Calculated properties

Zr3Fe3CuGe2 (P-62m, #189)
functional: r²SCAN
bare intraband plasma frequency ħω_p: 2.44 eV
minimum unscreened ħω_p over polarizations: 2.10 eV
lowest plasmon excitation energy: 16.86 eV
solar absorptivity of the opaque material: 46 %
luminous transmittance T_lum for a 10 nm thin film: 23 %
width of the energy range where the principal components of Re ε differ in sign: 0.00 eV

Ti8C4O3N (R-3m, #166)
functional: r²SCAN
mean Ti Bader volume: 8.0 Å3
mean C Bader volume: 12.2 Å3
mean O Bader volume: 11.2 Å3
mean N Bader volume: 12.1 Å3

CaFeSn2O6 (P42/nmc, #137)
functional: r²SCAN+U
pressure coefficient of the band gap dE_g/dP: 32.3 meV/GPa
calculated V(dE_g/dV): -5.96 eV
calculated derivative of the smallest direct gap with respect to ln V: -5.97 eV
logarithmic derivative of the magnetic moment with respect to volume: 0.00
bulk modulus: 184 GPa

RbLiMoCl6 (C2, #5)
functional: r²SCAN+U+rVV10
atomic volume: 28.4 A^3/atom